ZnGeO3 (space group Pnma), Bi substituting for Ge, 1 in 8 by r2SCAN+D3(BJ) (remark: doubtful: the k-mesh, or the interpolation on it, may be too coarse) => net spin magnetic moment per cell 0.926 μ_B